Computed values

Formula & Case & Functional & Remark & Result \\
\hline
non-crystalline Al3O3N & reaction Al-O + NH3 → Al-NH2 + H-O of one molecule with one Al-O bond, at one 1.77 Å bond picked as typical, with the attacked Al bonded to 3 O and 1 N, and the leaving O to 3 Al at angles of 112° and 114° to the bond & PBE0-D3(BJ) on r²SCAN+rVV10 geometries & a learned potential made the glass; the attacked bond doesn't fully break; a higher saddle may lie on the way & calculated gap of the cell at Γ (at the transition state) 5.45 eV \\
non-crystalline As2Se3 & reaction As-As + H2 → As-H + H-As of one molecule with one As-As bond, at one 2.54 Å bond picked for a low product, with the attacked As bonded to 2 Se and 1 As, and the leaving As to 2 Se and 1 As at angles of 84° and 114° to the bond & PBE0-D3(BJ) on r²SCAN+rVV10 geometries & a learned potential made the glass & calculated gap of the cell at Γ (before the molecule comes) 2.58 eV; calculated gap of the cell at Γ (with the molecule beside it, before it reacts) 2.54 eV; calculated gap of the cell at Γ (in the product) 2.69 eV \\